AlN, Li_Al, charge 0, spin 1, about Cs symmetry, nucleus: Al with 4 N at 1.87 to 1.91 Å, 1.91 Å from the atom with the most spin / HSE (remark: the isotropic part lacks core polarization) / ²⁷Al isotropic hyperfine coupling constant -11.7 MHz / axial part b of the aluminum-27 hyperfine interaction (A∥ = A_iso + 2b) 0.66 MHz
sapphire (Al2O3), Ca_Al, charge 0, spin 1/2, about C1 symmetry, nucleus: Al with 6 O at 1.85 to 1.97 Å, 2.85 Å from the atom with the most spin / r2SCAN on HSE06 geometries (remark: the isotropic part lacks core polarization) / ²⁷Al isotropic hyperfine coupling constant -10.6 MHz / axial part b of the aluminum-27 hyperfine interaction (A∥ = A_iso + 2b) 0.64 MHz